First-principles data

We ran r²SCAN+rVV10 on the band of the rock of CH3 bonded to Si (the 2nd highest in wavenumber of 3 such; one mode per cell) at the reacting site before the step O-H* + O-SiMe2(NMe2)* → (O)2SiMe2* + HNMe2 (earlier: SiMe2(NMe2)2 binds at O-H and loses NMe2 as HNMe2) on amorphous InGaZnO4 surface model (OH coverage = 6.9 nm⁻²) (1.2 nm² cell) (remark: not checked against measurements; one small patch, and a learned potential made the glass) and found that its absolute IR intensity A per cell (E-field perpendicular to the surface) is 0.2 km/mol.

We ran DFT (r2SCAN) on B on Be's site in wurtzite BeO in P63mc (charge -1, atom: O with 1 B at 1.53 Å and 3 Be at 1.62 to 1.81 Å, 1.5 Å from the defect) and found that its net Bader charge on O in the ground state is -1.68 e and its shift in the QTAIM atomic charge of O from its value in the defect-free crystal is 0.04 e.

We ran hybrid DFT (HSE06) on the (In_{Sn} + N_{O}) complex in rutile SnO2 (charge +3, spin 1/2, about C1 symmetry, nucleus: In with 4 O at 1.97 to 2.23 Å and 1 N at 2.29 Å, part of the defect, 2.29 Å from the atom with the most spin) (remark: the isotropic part lacks core polarization) and found that its ¹¹⁵In HFC tensor principal value closest to zero is 34.0 MHz, its intermediate-magnitude principal value of the ¹¹⁵In hyperfine tensor is 34.7 MHz and its A(¹¹⁵In) principal value (largest in magnitude) is 93.3 MHz.

We ran harmonic transition-state theory on RPBE//rev-vdW-DF2 on Co(CH2CHCH2)(CO)3* + H* → Co(CO)3* + CH3CHCH2* on CoSi2(110) (Co/Si termination) (remark: the path may rise further; only an estimate, as no saddle converged) and found that its log10 of the reverse rate constant in s⁻¹ at 300 °C, per site at unit coverages is -13.3.

We ran DFT (PBEsol) on Mg_{i} in wurtzite AlN in P63mc (neutral) and found that its nearest-neighbor Mg–Al distance is 2.30 Å, its spring constant for stretching between magnesium and the closest aluminum atom is 10.1 eV/Å², its Mg–Al distance (2nd to 5th nearest Al atoms) is 2.48 Å and its bond-stretching force constant between magnesium and each of its 2nd to 5th closest aluminum atoms is 6.6 eV/Å².

When nucleophilic cleavage of the Si–Br bond in Si(SiH3)3–Br (a cluster model for Si following a halogen etch) by the F⁻ anion in aqueous media (1 further explicit water, etchant at 1 mol/L, associative path) is calculated with DLPNO-CCSD(T)/CBS//B3LYP-D4 plus ωB97M-V/SMD solvation (remark: this method missed its lab check; with so few waters the separated reactants lie too high, so the etchant seems too reactive), the Gibbs free energy of association of the separated reactants into the reactant complex at 25 °C is 27.9 kJ mol⁻¹, the G(adduct intermediate) − G(separated reactants) at 25 °C is -73.8 kJ mol⁻¹ and the Gibbs free energy of the product complex relative to the separated reactants at 25 °C is -79.0 kJ mol⁻¹.

We ran r²SCAN+rVV10 on the TiN/Al0.67Sc0.33N/TiN stack in short circuit ((0001)-oriented wurtzite film, Ti-terminated (111) electrodes) (8 cation planes thick, ordered alloy with zigzag chains of the rarer cation, rock-salt TiN strained to fit the film, abrupt single-domain model, polarized from bottom to top, with one added H atom in the layer of cation plane 4 from the bottom, one per 55 Å², neutral cell, planes counted from the interface that the polarization points away from) (remark: not checked against measurements; the electrode is strained by up to 5.6%) and found that its average atoms-in-molecules (AIM) charge per cation in cation layer 7 is 2.22 e and its average atoms-in-molecules (AIM) charge per cation in cation layer 8 is 1.71 e.

When an O vacancy with added H (charge 0; spin moment 1 μB; 1.6 Å into the amorphous SiO2 from the interface at the Si face (0001) of 4H-SiC; nearest its centre are Si at 0.7 Å, O at 1.5 Å and O at 1.5 Å) in a stack of N-incorporated SiO2 on the polar surfaces of 4H-SiC is calculated with PBEsol on HSE06 geometries (remark: atoms' shifts narrowly missed their lab check; one small model of the interface; a lower structure may be missing), the defect-induced Si 2p core-level binding-energy shift without final-state effects, for an individual atom 3.2 Å from the defect centre is -0.28 eV, the defect-induced O 1s core-level binding-energy shift without final-state effects, for an individual atom 3.2 Å from the defect centre is 0.09 eV, the mean defect-induced chemical shift of the carbon 1s binding energy (initial state, 2 atoms at 3.6 Å from the defect centre) is 0.17 eV, the defect-induced O 1s core-level binding-energy shift without final-state effects, for an individual atom 3.6 Å from the defect centre is -0.01 eV, the defect-induced N 1s core-level binding-energy shift without final-state effects, for an individual atom 3.8 Å from the defect centre is 0.08 eV and the defect-induced O 1s core-level binding-energy shift without final-state effects, for an individual atom 4.7 Å from the defect centre is 0.03 eV.

When RuAl (CsCl structure) Σ3 (111)[1-10] STGB containing Mg substituted for Ru (3.24 solute atoms per nm²) is calculated with r²SCAN + Landauer transport (remark: this method missed its lab check on pure metals' clean boundaries; may not be converged), the solute contribution to the specific grain boundary resistance is 0.59 fΩ m², the RA is 2.10 fΩ m², the mean electron reflectance is 74.4 % and the area-normalised Landauer conductance, G/A is 0.3550 ×10¹⁵ S/m².

We ran HSE06 ΔSCF on r²SCAN+rVV10 geometries on an F atom (bonded to C; F-C 1.39 Å; one of 3 alike) of intact adsorbed hexafluorobutadiene on bare β-Si3N4(0001) (coverage 0.67 per nm²) (remark: not checked against measurements; the surface is metastable, as it has a lower form; at best metastable, as a reacted form is lower) and found that its F 1s core-level shift vs. the mean of the 3 F atoms bonded to C in gas-phase C4F6 is -2.39 eV.

We ran r²SCAN+rVV10 on an isolated Ag adatom on Rh(100) (remark: this method missed its lab check on metal adatoms; the program warned about an electronic state) and found that its adatom adsorption energy E_ads (gas-phase atom as zero, negative if bound) is -3.245 eV.

When Os_{Hf} in monoclinic HfO2 (charge -1, spin 1/2, about C1 symmetry, nucleus: Os with 6 O at 2.01 to 2.21 Å, part of the defect and with the most spin) is calculated with hybrid DFT (HSE06) (remark: transition-metal guests' couplings missed their lab check; much of the isotropic part may be the PAW potential's error; the PAW potential made test molecules' isotropic parts too large; the orbital term is left out, and may be large; the isotropic part lacks core polarization; in a test radical the isotropic part was over 25% off the all-electron value), the smallest-magnitude principal value of the ¹⁸⁹Os hyperfine tensor is -115 MHz, the principal value of A(¹⁸⁹Os) of intermediate magnitude is -256 MHz and the strongest principal component of the osmium-189 hyperfine interaction is -387 MHz.